At the PBE+U level, MgCoO2(100) surface (Pmn21) (4.9 Å film) (remark: not the ground state) shows an electron affinity (EA) of 3.22 eV.
According to GGA-PBE, tetragonal ZrO2(100) surface (9.0 Å film) has an electron affinity (EA) of 2.06 eV. Experimentally, ZrO2 (phase not stated) has an electron affinity of 2.5 eV.
At the GGA-PBEsol level, a free-standing 2D crystal of GePtS2Se2 (P2/m) (2 layers) shows an electron affinity (EA) of 4.88 eV.
According to SCAN, NaSbSeTe(11-20) surface (R3m) (4.2 Å film) has an electron affinity (EA) of 2.89 eV.